Computed values

wurtzite GaN with Li on 8.33% of the cation sites and P on 8.33% of the cation sites, stress-free, one quasi-random Ga40Li4P4N48 cell, single domain by r2SCAN meta-GGA (remark: the same calculation in r2SCAN+rVV10 missed its lab check; functionals disagree widely) => d33 1.8 pm/V, film piezoelectric modulus d33,f under substrate clamping, along c 1.11 pm/V